DFT results

| crystal | system | functional | remark | area-normalised count of contacts from film nitrogen to electrode carbon [per nm²] | smallest interatomic separation between film-side N and electrode-side C [Å] | avg. contact length, film N to electrode C [Å] | area-normalised count of contacts from film gallium to electrode carbon [per nm²] | smallest interatomic separation between film-side Ga and electrode-side C [Å] | avg. contact length, film Ga to electrode C [Å] |
|---|---|---|---|---|---|---|---|---|---|
| short-circuited TiC(111)/GaN(0001)/TiC(111) capacitor with a wurtzite film and C-terminated electrodes | 8 cation planes thick, rock-salt TiC strained to fit the film, single domain, at the interface that the polarization points toward | r²SCAN+rVV10 | not checked against measurements; an interface reacted; the film reconstructed here | 11.4 | 1.28 | 1.28 | 34.2 | 2.12 | 2.18 |